CuGeHf2 (P2_1/m, #11); r²SCAN; electronic density of states at the Fermi level N(EF) 0.73 per eV per atom
CaO6RuZr (P-31c, #163); r²SCAN; electronic density of states at the Fermi level N(EF) 0.47 per eV per atom
Si2W2Y (I4/mmm, #139); r²SCAN; Y 4d contribution to N(EF) in states per eV per Y atom 0.49; W 5d contribution to N(EF) in states per eV per W atom 1.10; Si 3p contribution to N(EF) in states per eV per Si atom 0.13
GaSr5Zn4 (P4/mmm, #123); r²SCAN; optical absorption per unit volume of a small spherical particle in water between 400 and 700 nm 36 μm²/μm³; optical absorption per unit volume of a small spherical particle in water between 700 and 1350 nm 7.1 μm²/μm³